First-principles data

- triclinic Li7Nb8O24 (space group No. 1): HSE06 maximum absolute local magnetic moment on O (atomic-sphere integration) 0.77 Bohr magnetons
- cubic CuF12K4Ni3 (space group No. 229): HSE06 maximum absolute local magnetic moment on Ni (atomic-sphere integration) 1.75 Bohr magnetons, maximum absolute local magnetic moment on Cu (atomic-sphere integration) 0.83 Bohr magnetons